Simulation summary

SrCuYS₃ (Cmcm); PBEsol; theoretical minimum direct energy gap: 1.378 eV
magnesium selenide (P4₂/mnm), (100) biaxial strain, ε = -0.8%; r2SCAN+D3(BJ); theoretical minimum direct energy gap: 3.398 eV; vs measured: unstrained MgSe (zinc blende, F-43m): band gap 4.05 eV (300 K)
ordered Sn₀.₂₅Ge₀.₁₂₅Si₀.₆₂₅ (P4̄2m), under uniaxial strain of +4.5% in the [110] direction, other dimensions fixed; HSE06; theoretical minimum direct energy gap: 0.535 eV
AlSeI (C2/m); HSE06+D3; theoretical minimum direct energy gap: 2.820 eV